formula & space group & case & method & result \\
\hline
TaAu & P4/nmm & (2+2) SL & HSE06 & density of states within about 0.4 eV of the Fermi level 0.685 states/eV per atom \\
ordered Ta$_{0.5}$Nb$_{2.5}$Si & P$\bar{4}$m2 & - & r2SCAN & density of states within about 0.4 eV of the Fermi level 0.990 states/eV per atom; highest zone-centre vibration of the computed cell 267.8 cm⁻¹; energy of mixing from Nb3Si and Ta3Si in the Pm-3n structure 0.410 meV/atom \\